Simulation summary

- Ag6GaSn in Pmm2, biaxially strained by +3% in the (001) plane: DFT (LDA) density of states within about 0.2 eV of the Fermi level 0.284 states/eV per atom
- HgGe4S5 in I4/mmm: DFT-PBEsol volume 19 Å³/atom
- Cs2SeBr3I3 in R3m: DFT-PBEsol calculated band gap 1.1 eV
- Ge2Si in I-4m2, biaxially strained by +1% in the (110) plane: Tersoff (force field) (remark: without LO-TO splitting) highest zone-center phonon 431 cm-1